{"compound": "SnWS4", "space_group": "P-6m2", "method": "r²SCAN+rVV10", "density of states within about 0.2 eV of the Fermi level [states/eV per atom]": 0.059}
{"compound": "ScTiNi4Al2", "space_group": "#123", "method": "r²SCAN", "density of states within about 0.2 eV of the Fermi level [states/eV per atom]": 0.625}
{"compound": "Cu2In", "space_group": "#227", "method": "r²SCAN", "remark": "doubtful: the average over energy may be far from the value at the Fermi level itself, and can even change the other way", "density of states within about 0.2 eV of the Fermi level [states/eV per atom]": 0.223}
{"compound": "WNb", "space_group": "#227", "method": "HSE12s", "density of states within about 0.2 eV of the Fermi level [states/eV per atom]": 0.676, "mean Fermi velocity [10⁵ m/s]": 7.031}
{"compound": "tungsten mononitride", "space_group": "#186", "method": "MS-PBEl", "density of states within about 0.2 eV of the Fermi level [states/eV per atom]": 0.680, "mean Fermi velocity [10⁵ m/s]": 4.019}
{"compound": "C15 YNi2", "method": "r²SCAN", "density of states within about 0.2 eV of the Fermi level [states/eV per atom]": 0.498}
{"compound": "Ca2Pd2Ag", "space_group": "#71", "method": "optB88-vdW", "density of states within about 0.2 eV of the Fermi level [states/eV per atom]": 0.325}
{"compound": "BaPdSnSi2", "space_group": "#107", "system": "sheared by +3% between the [001] and [110] axes", "method": "WC+SOC", "density of states within about 0.2 eV of the Fermi level [states/eV per atom]": 0.361}
{"compound": "NbMoSi", "space_group": "Ima2", "method": "TM", "density of states within about 0.2 eV of the Fermi level [states/eV per atom]": 0.820}
{"compound": "Cu3Ni3Sn2", "space_group": "#69", "method": "PBEsol", "density of states within about 0.2 eV of the Fermi level [states/eV per atom]": 0.567}
{"compound": "SrHfCoAs2", "space_group": "#119", "method": "PBEsol", "density of states within about 0.2 eV of the Fermi level [states/eV per atom]": 0.470, "spin polarisation near the Fermi level [%]": -59.80, "shear modulus (Hill average) [GPa]": 28.92, "Young's modulus (Hill average) [GPa]": 76.40, "elastic constant C11 [GPa]": 116.9, "elastic constant C12 [GPa]": 65.74}
{"compound": "NiAs-type IrSn", "space_group": "P63/mmc", "system": "+1% biaxial strain in the (11-20) plane", "method": "r²SCAN+SOC", "density of states within about 0.2 eV of the Fermi level [states/eV per atom]": 0.405, "mean Fermi velocity [10⁵ m/s]": 7.365}
{"compound": "B19 MoRh", "space_group": "#51", "system": "-1.2% strain applied along the [010] axis", "method": "HISS", "density of states within about 0.2 eV of the Fermi level [states/eV per atom]": 0.593, "mean Fermi velocity [10⁵ m/s]": 6.613, "energy relative to the unstrained cell [meV/atom]": 3.489, "uniaxial stress, positive in tension [GPa]": -6.413}
{"compound": "Sn2Sc2Se5", "space_group": "P-3m1", "method": "SOGGA", "density of states within about 0.2 eV of the Fermi level [states/eV per atom]": 0.084}
{"compound": "Sc3As2S", "space_group": "#164", "system": "+1.2% equibiaxial strain in (0001)", "method": "LDA", "density of states within about 0.2 eV of the Fermi level [states/eV per atom]": 0.328, "energy relative to the unstrained cell [meV/atom]": 2.977, "mean in-plane stress, positive in tension [GPa]": 2.119}
{"compound": "As3BN4", "space_group": "#215", "system": "fixed In3BN4 cell", "method": "PBEsol+SOC", "density of states within about 0.2 eV of the Fermi level [states/eV per atom]": 0.573}